DFT results

compound	space group	system	method	tensile surface stress averaged over directions [N/m]
V6O11	P-1	(103) surface, ending in half a plane of O over half a plane of O, 2 O and 2 O	r²SCAN	0.9
Hf5B6	Cmmm	(021) surface, ending in half a plane of Hf over Hf, Hf and B	r²SCAN	2.6
PdSrSi	P213	(100) surface, Si-terminated, with Sr beneath	r²SCAN	0.7
rhombohedral GdOF	-	(0001) surface, F-terminated, with Gd beneath	r²SCAN	1.8
L10 RhV	-	(100) surface, terminated by half a layer of Rh, with V beneath	r²SCAN	0.1
CuNdSi	P63/mmc	(10-10) surface, terminated by half a layer of Nd, with CuSi beneath	r²SCAN	-0.1
CuHfSi2	P4/nmm	(100) surface, CuHfSi2-terminated, with CuHfSi2 beneath	r²SCAN	1.0
Y2Mn2Si2C	C2/m	(20-1) surface, ending in half a plane of C over Y	r²SCAN	0.3
Bi2CaO6	P42/mnm	(101) surface, O-terminated, with BiO beneath	r²SCAN	-0.9
Pb3O4	P42/mbc	(110) surface, Pb-terminated, with O beneath	r²SCAN	0.1
GaZrPd2	Fm-3m	(100) surface, terminated by half a layer of Pd, with ZrGa beneath	r²SCAN	2.5
SnZr2	Pnma	(001) surface, Zr-terminated, with Sn beneath	r²SCAN	1.4
PtPu	Cmcm	(110) surface, Pu-terminated, with Pt beneath	r²SCAN	1.5
Mo2W	Fmmm	(111) surface, terminated by half a layer of W, with Mo beneath	r²SCAN	2.8
LaV(PO4)2	C2	(101) surface, ending in 4 O over P	r2SCAN+U	2.5
Au2Tm	I4/mmm	(001) surface, Au-terminated, with Tm beneath	r²SCAN	1.5
NaCl-type SnSb	-	(110) surface, terminated by half a layer of SnSb, with SnSb beneath	r2SCAN+rVV10	0.6
Na2NbO6As	C2/c	(100) surface, terminated by half a layer of Na, with O beneath	r²SCAN	0.2
PtNd	Pnma	(001) surface, PtNd-terminated, with PtNd beneath	r²SCAN	1.4
Zr4C3O	Cmmm	(110) surface, terminated by half a layer of CO, with 2 Zr beneath	r²SCAN	-1.1
Os4LaB4	P42/n	(100) surface, B-terminated, with B and Os beneath	r²SCAN	-0.7
Mo2Ba5O10	Cc	(010) surface, terminated by half a layer of Ba4O2, with O beneath	r2SCAN+U	0.3
Co2MoB4	Immm	(011) surface, terminated by half a layer of Mo, with Co beneath	r²SCAN	1.3
MoO3	Pc	(010) surface, ending in O over half a plane of O and O	r2SCAN+rVV10	-1.7
LuTiSi	P4/nmm	(101) surface, ending in half a plane of Si over Ti	r²SCAN	1.0
ZnPtEr	Pnma	(100) surface, Er-terminated, with Zn beneath	r²SCAN	1.3
Ag3SbSe2S2	C2	(100) surface, ending in Ag over Se	r2SCAN+rVV10	0.2
ZnB9N	R-3m	(0001) surface, Zn-terminated, with 3 B beneath	r²SCAN	0.6
In2Te	Cmcm	(021) surface, In-terminated, with In and Te beneath	r2SCAN+rVV10	0.0
MgLaCa	P4/nmm	(101) surface, terminated by half a layer of Mg, with CaLa beneath	r²SCAN	0.7
GaCoTh	P-62m	(10-10) surface, Th-terminated, with Co beneath	r²SCAN	1.4
MoNb9O25	C2	(10-1) surface, terminated by half a layer of O, with NbO beneath	r2SCAN+U	1.7